Calculated properties

formula, space group, method, mean Bader charge (Hf) [e], mean Bader charge (Os) [e], mean Bader charge (P) [e]
HfOsP, P-62m, r2SCAN meta-GGA, 1.73, -0.69, -1.04